TiAl in P4/mmm, L10 structure, in biaxial tension in (110), equal strains in the plane, free along its normal | r2SCAN (remark: past the first instability in r2SCAN) | strain energy (at 6% biaxial strain) 77.9 meV/atom | strain energy (at 8% biaxial strain) 133.6 meV/atom | strain energy (at 10% biaxial strain) 201.0 meV/atom | strain energy (at 12% biaxial strain) 278.4 meV/atom | strain energy (at 14% biaxial strain) 363.8 meV/atom | strain energy (at 16% biaxial strain) 455.4 meV/atom
carbon in Fd-3m, tin-vacancy complex (VC–SnC), net spin 1 μB at charge +1 and 2 μB at charge 0 | HSE06 + one-dimensional multiphonon theory (remark: from an extrapolated curve; other routes probably dominate; such values missed their lab check badly, and real capture can be far faster) | direct multiphonon capture cross-section at 300 K (hole capture at charge 0) 7.6e-19 cm² | direct multiphonon capture cross-section at 150 K (hole capture at charge 0) 1e-18 cm² | direct multiphonon capture cross-section at 450 K (hole capture at charge 0) 7.3e-19 cm² | direct multiphonon capture coefficient at 300 K (hole capture at charge 0) 1.1e-11 cm³/s | activation energy of the capture cross-section near 300 K (hole capture at charge 0) -0.01 eV
Cl-terminated Si(100)-(2×1) (one Cl per dimer atom), recoil ejection of Si from the surface, kick along the outward normal to the Si atom, which has 4 Si-Si bonds to the surface and lies 3.15 Å below the highest atom, 1.18 nm² cell at 0 K, one trajectory after a recoil of 13.44 eV | r2SCAN molecular dynamics | force pulling the Si back (at 59.55 fs) 1.22 eV/Å | force pulling the Si back (at 75.25 fs) 0.56 eV/Å | force pulling the Si back (at 93.17 fs) 0.92 eV/Å | force pulling the Si back (at 114.98 fs) 0.43 eV/Å | force pulling the Si back (at 142.18 fs) 0.21 eV/Å | force pulling the Si back (at 170.3 fs) 0.28 eV/Å
amorphous In-Ga-O with In:Ga = 1:1, O atom (bonded to 4 In at 2.07 to 2.25 Å), defect-free, quenched sample 8 | HSE06 on r2SCAN geometries (remark: such values missed their lab check; a learned potential made the glass; the sign means little, as η is near 1) | quadrupole coupling C_Q of ¹⁷O -2.78 MHz
a free-standing (101) film of 8 cation layers cut from polar orthorhombic (Pca21) HfO2, polar axis c, with 3 HCl taken up on each face per 36 Å² cell | r2SCAN on r2SCAN+rVV10 geometries (remark: not checked against measurements; includes the effect of the field from its faces' net charge; the bare film is only metastable; it may have no barrier to the lower form; only metastable) | energy change from the bare film (per HCl taken up, negative if favorable) -1.450 eV
gaseous WCl4, name: tungsten tetrachloride | binary-encounter-Bethe (BEB) theory on G0W0 levels//ωB97X-D3(BJ) (remark: not checked against measurements) | peak total electron-impact ionization cross section 18.6 Å² | electron energy at the peak of the ionization cross section 68 eV
aluminium nitride, zinc–germanium complex (ZnAl–GeAl), charge -1, spin 1/2, about C1 symmetry, nucleus: Al with 4 N at 1.89 to 1.90 Å, 5.21 Å from the atom with the most spin | DD-PBE0 on HSE06 geometries (remark: this charge is never the stable one) | quadrupole coupling eQVzz/h of ²⁷Al 1.95 MHz | net spin on the atom (in its Voronoi cell) 0.004 electrons
aqueous cleavage of the Si-O bond of SiH(SiH3)2-OH (a cluster model of silicon) by OH⁻, 3 further explicit waters, etchant at 1 mol/L, associative path | LC-ωPBE-D3(BJ)/SMD//B3LYP-D4 (remark: this method missed its lab check) | Gibbs energy barrier at 25 °C (largest rise from the reactants or any minimum reached first) 51.1 kJ/mol | log10 of the Eyring rate per bond in s⁻¹ (25 °C, 1 mol/L of etchant) 3.8